DFT results

a Si dangling bond (backed by three O) with added H near the interface of SiO2 on Si(001) (model 4), 3.8 Å into the amorphous SiO2 from interface 1 by r2SCAN (remark: one site in one model; a lower structure may be missing; the same calculation in HSE06 missed its lab check) => binding energy (positive if bound) relative to interstitial H 4.5 Å into the amorphous SiO2 (Fermi level at the VBM of Si) 1.84 eV, binding energy (positive if bound) relative to interstitial H 4.5 Å into the amorphous SiO2 (Fermi level at mid-gap of Si) 2.59 eV, binding energy (positive if bound) relative to interstitial H 4.5 Å into the amorphous SiO2 (Fermi level at the CBM of Si) 3.35 eV